Calculated properties

Calculations on Al diffusion along the coincidence interface of Ru(0001) with O-terminated α-quartz SiO2(0001) (matched at 13:4 surface cells, rotated by 13.9°, SiO2 strained by -0.9% and -0.9%) with PBEsol (remark: the same calculation in r2SCAN missed its lab check; an idealized interface; may depend on the cell's width) yield a migration barrier of the Al interstitial or interstitialcy (along [2-1-10]) of 1.95 eV and a migration barrier of the Al interstitial or interstitialcy (along [01-10]) of 1.95 eV.